CrRhPt2 (P4/mmm) | r²SCAN | elastic stiffness C11: 364 GPa | elastic stiffness C12: 172 GPa | elastic stiffness C13: 174 GPa | elastic stiffness C33: 361 GPa | elastic stiffness C44: 147 GPa | elastic stiffness C66: 149 GPa
C12H8FeMoN2O4 (P21/m) | r2SCAN+rVV10 | elastic stiffness C44: 3.9 GPa | elastic stiffness C55: 18.7 GPa | elastic stiffness C66: 2.2 GPa | elastic stiffness C15: -4.0 GPa | elastic stiffness C25: -1.3 GPa | elastic stiffness C35: 8.0 GPa
NaTl (Fd-3m) | r²SCAN | elastic stiffness C11: 26.7 GPa | elastic stiffness C12: 22.4 GPa | elastic stiffness C44: 18.6 GPa
Mg2Pd3 (C2/m) | r²SCAN | elastic stiffness C46: 4.2 GPa
CoAuSe2 (R-3m) | r²SCAN | elastic stiffness C11: 135 GPa | elastic stiffness C12: 44.9 GPa | elastic stiffness C13: 59.7 GPa | elastic stiffness C33: 307 GPa | elastic stiffness C44: 15.9 GPa | elastic stiffness C14: 0.5 GPa
Sr3In2(PO4)4 (P21/c) | r²SCAN | elastic stiffness C11: 53.1 GPa | elastic stiffness C12: 14.7 GPa | elastic stiffness C13: 44.8 GPa | elastic stiffness C22: 81.2 GPa | elastic stiffness C23: 29.7 GPa | elastic stiffness C33: 164 GPa
ErCoGa (Pnma) | r²SCAN | elastic stiffness C44: 47.9 GPa | elastic stiffness C55: 52.1 GPa | elastic stiffness C66: 52.6 GPa
AgHg2InSe4 (I-42m) | r2SCAN+rVV10 | elastic stiffness C11: 58.1 GPa | elastic stiffness C12: 46.2 GPa | elastic stiffness C13: 47.5 GPa | elastic stiffness C33: 61.5 GPa | elastic stiffness C44: 18.8 GPa | elastic stiffness C66: 19.3 GPa
NbVF6 (P-1) | r2SCAN+U | elastic stiffness C45: -1.8 GPa | elastic stiffness C46: -1.8 GPa | elastic stiffness C56: -23.7 GPa
Nb3BP (Cmcm) | r²SCAN | elastic stiffness C11: 366 GPa | elastic stiffness C12: 151 GPa | elastic stiffness C13: 131 GPa | elastic stiffness C22: 255 GPa | elastic stiffness C23: 170 GPa | elastic stiffness C33: 395 GPa
Ni3Cu (P63/mmc) | r²SCAN | elastic stiffness C11: 337 GPa | elastic stiffness C12: 168 GPa | elastic stiffness C13: 114 GPa | elastic stiffness C33: 377 GPa | elastic stiffness C44: 62.9 GPa
Ca2Cu3 (Cmce) | r²SCAN | elastic stiffness C11: 83.2 GPa | elastic stiffness C12: 39.0 GPa | elastic stiffness C13: 52.1 GPa | elastic stiffness C22: 77.7 GPa | elastic stiffness C23: 42.6 GPa | elastic stiffness C33: 91.2 GPa
Sc2RuGeSi (C2/m) | r²SCAN | elastic stiffness C44: 61.9 GPa | elastic stiffness C55: 73.3 GPa | elastic stiffness C66: 89.4 GPa | elastic stiffness C15: -5.5 GPa | elastic stiffness C25: 0.4 GPa | elastic stiffness C35: 17.6 GPa
Sm2EuBeO5 (P21/c) | r²SCAN | elastic stiffness C11: 315 GPa | elastic stiffness C12: 121 GPa | elastic stiffness C13: 110 GPa | elastic stiffness C22: 237 GPa | elastic stiffness C23: 76.3 GPa | elastic stiffness C33: 245 GPa
Nd3OsO7 (Cmcm) | r²SCAN | elastic stiffness C11: 284 GPa | elastic stiffness C12: 110 GPa | elastic stiffness C13: 124 GPa | elastic stiffness C22: 184 GPa | elastic stiffness C23: 50.6 GPa | elastic stiffness C33: 288 GPa
Sc5Mn (C2/m) | r²SCAN | elastic stiffness C46: -0.7 GPa
Pd5Pt2Cu (Immm) | r²SCAN | elastic stiffness C44: 84.5 GPa | elastic stiffness C55: 85.3 GPa | elastic stiffness C66: 41.6 GPa
C8H4Cu3N7 (C2/c) | r2SCAN+rVV10 | elastic stiffness C44: 21.3 GPa | elastic stiffness C55: 27.7 GPa | elastic stiffness C66: 10.3 GPa | elastic stiffness C15: 10.5 GPa | elastic stiffness C25: 8.1 GPa | elastic stiffness C35: 6.3 GPa
ZnMn3(P2O7)2 (P21/c) | r2SCAN+U | elastic stiffness C46: -6.0 GPa
Ti5O (C2/c) | r²SCAN | elastic stiffness C46: -26.1 GPa
CdInAsS (R3m) | r2SCAN+rVV10 | elastic stiffness C11: 98.7 GPa | elastic stiffness C12: 45.0 GPa | elastic stiffness C13: 38.9 GPa | elastic stiffness C33: 103 GPa | elastic stiffness C44: 19.0 GPa | elastic stiffness C14: -8.6 GPa
Mg4Sc3S8 (C2/m) | r²SCAN | elastic stiffness C46: -0.1 GPa
Ti4Nb2C3S3 (C2/c) | r²SCAN | elastic stiffness C11: 355 GPa | elastic stiffness C12: 98.7 GPa | elastic stiffness C13: 116 GPa | elastic stiffness C22: 354 GPa | elastic stiffness C23: 117 GPa | elastic stiffness C33: 366 GPa
VNi4Ir (C2/m) | r²SCAN | elastic stiffness C46: -48.8 GPa